We ran r2SCAN on a Zn atom (bonded to 5 O; 3.57 Å from the defect) at an O vacancy (charge +2; the missing O was bonded to 1 In and 3 Zn; nearest metals Zn at 2.4 Å, In at 2.4 Å, Zn at 2.5 Å, Zn at 2.7 Å and Zn at 2.9 Å) in In-Zn-O in the amorphous phase (In:Zn at. ratio 1:3) (remark: such values missed their lab check; a learned potential made the glass; the sign means little, as η is near 1) and found that its quadrupole coupling C_Q of ⁶⁷Zn is 18.3 MHz and its field-gradient asymmetry η is 0.99.
When the reaction Ga(C2H5)3(g) → Ga(C2H5)2* + C2H5* (dissociative adsorption; Ga(C2H5)2 goes to the P atom and C2H5 to the In atom) at two bonded surface atoms (bare In and bare P) on clean InP(111)A-2×2 (1.80 nm² cell) is calculated with r2SCAN+rVV10 (remark: not checked against measurements), the adsorption energy before reaction (negative if bound) is -1.01 eV and the reaction energy (from the separated reactants to the product) is -1.63 eV.
We ran ωB97X-D3(BJ) on a gas-phase ligand-exchange intermediate (reactants IrH₃F₃ + SiH₄, products IrH₄F₂ + SiH₃F) (multiplicity 4, sole reacting bonds old Ir-F and new Si-F) and found that its total Hirshfeld charge on the first reactant's atoms is -0.23 e and its net spin population on the first reactant's atoms is 2.03.
When an O atom (bonded to 4 Zn at 1.95 to 2.05 Å) in amorphous In-Ga-Zn-O (In:Ga:Zn = 1:1:4) (sample 6, generated by quenching, no defect introduced) is calculated with HSE06 on r2SCAN geometries (remark: such values missed their lab check; a learned potential made the glass), the quadrupole coupling C_Q of ¹⁷O is 2.33 MHz.
When a Zn atom (bonded to 4 O and 1 H; to 4 O without the defect; 1.78 Å from the defect) at interstitial H (charge -1; as H on metal; nearest metals Ga at 1.6 Å, Zn at 1.8 Å, Ga at 3.1 Å, In at 3.2 Å and Ga at 3.3 Å) in amorphous In-Ga-Zn-O (In:Ga:Zn = 1:3:2) is calculated with r2SCAN (remark: such values missed their lab check; a learned potential made the glass; usually not the lowest form at this charge), the quadrupole coupling C_Q of ⁶⁷Zn is 14.5 MHz and the field-gradient asymmetry η is 0.71.
We ran r2SCAN+rVV10 on rescaled r2SCAN geometries on the bound B–vacancy pair, with the vacancy on the O site, in ruthenium(IV) oxide in P4₂/mnm (boron with 4 O in its first coordination shell) (remark: not checked against measurements; run without spin, though r2SCAN would give the crystal moments) and found that its binding energy of interstitial B to the vacancy (positive if they attract, without zero-point energy) is 0.15 eV and its binding energy of interstitial B to the vacancy (positive if they attract, with zero-point energy from r2SCAN) is 0.15 eV.
When an additional rhodium atom in the amorphous HfAl₂O₅ matrix (in charge state +1, mean value across supercells) is calculated with r2SCAN (remark: a learned potential made the glass), the Bader charge of Rh (at the transition state of migration) is 0.47 e, the net spin moment (at the transition state of migration) is 0.0 μB, the distance from Rh to its nearest atom (at the transition state of migration) is 2.01 Å and the strain energy of the glass (at the transition state of migration) is 1.17 eV.
When AlP:Zn (F-43m, N_Zn = 7.6×10²⁰ cm⁻³, 3.12% of Al sites) (periodically repeated neutral dopants, lattice constants fixed at the undoped r2SCAN values, no SOC) is calculated with LAK on r2SCAN geometries (remark: the same calculation in HSE06 missed its lab check), the calculated change in the band gap on doping (between the host-like band edges) is -0.067 eV.
When heavily thallium-doped Si₃Ge (P-4m2) with 12.5% germanium-site substitution (1.5×10²¹ cm⁻³) (ordered alloy, periodically repeated neutral dopants, lattice constants fixed at the undoped r2SCAN values, no SOC) is calculated with r2SCAN (remark: the same calculation in HSE06 missed its lab check; the mass is rough, as the band is strongly mixed), the optical effective mass of the holes is 0.377 m_e and the unscreened plasma energy is 2.35 eV.
We ran r2SCAN-D4/SMD//B3LYP-D4 on aqueous-phase scission of the tantalum–oxygen bond in TaO(OH)₂-OTaO(OH)₂ (a molecular model for Ta₂O₅) by the HF₂⁻ ion (no additional explicit waters, 1 M etchant, path with the incoming group binding the metal first) (remark: this method missed its lab check; includes the metal's uptake of water; the metal may hold too few waters; with so few waters the separated reactants lie too high, so the etchant seems too reactive; forms with a further bridge, which can be much lower, were left out) and found that its Gibbs energy of the reactant complex relative to the separated reactants (25 °C) is -8.8 kJ/mol, its Gibbs energy of the first transition state relative to the separated reactants (Ta-F forms and H transfer, 25 °C) is 0.8 kJ/mol, its Gibbs energy of the first intermediate relative to the separated reactants (with the bond whole and a new group other than water on the metal, 25 °C) is -58.8 kJ/mol, its Gibbs energy of the second intermediate relative to the separated reactants (with the bond whole and a new group other than water on the metal, 25 °C) is -114.3 kJ/mol and its Gibbs energy of the product complex relative to the separated reactants (25 °C) is -69.7 kJ/mol.
When Al(dmap) adsorbed on Al/Ni-terminated NiAl(110) precovered with 3.2 Al(CH3) per nm² (0.94 nm² cell, dmap: 1-dimethylamino-2-propoxide) is calculated with rev-vdW-DF2 (remark: this method missed its lab check on clean surfaces), the formation energy (against Al(s), CH4(g), H2O(g), NH3(g) and H2(g)) is 1.83 eV and the change in adsorption energy from the clean surface (positive if weaker) is -0.10 eV.
When the gas-phase dissociation InCp3 → InCp2 + Cp is calculated with r2SCAN-D4//ωB97X-D3(BJ) (remark: not checked against measurements), the bond dissociation energy at 0 K is 1.90 eV.